formula  space group  functional  bulk modulus by the RPA [GPa]  expt.
fluorite-type cobalt disilicide  -  the RPA on the bulk modulus (on r2SCAN's orbitals)  184  CoSi2 (Fm-3m): bulk modulus 158 GPa (298 K, 660 A film on Si(100), from fitted C11 and C12, Brillouin scattering)
Ga<sub>2</sub>Be<sub>2</sub>O<sub>5</sub>  Ima2, No. 46  the RPA on the bulk modulus (on r2SCAN's orbitals)  198  -